DFT results

formula & system & theory & remark & result \\
\hline
adsorbate-free (100) surface of Si₀.₅Ge₀.₅ with p(2×2)-ordered tilted dimers & surface Si atom (bonded to Si and 3 Ge; 1.6 Å below the surface's top heavy atom) & PBEsol ΔSCF on r2SCAN+rVV10 geometries & one random arrangement of the alloy & Si 2p3/2 core-electron binding energy (CEBE) relative to vacuum after calibration to a single measured line 104.26 eV; ΔBE(Si 2p3/2) vs. the substrate peak -0.03 eV \\
C₂H₂* → 2 CH* on Ni/Si-terminated NiSi(111) & - & RPBE//rev-vdW-DF2 & - & barrier height from the adsorbed reactant to the transition state 1.75 eV; transition-state energy referenced to the vapour-phase reactant -0.48 eV \\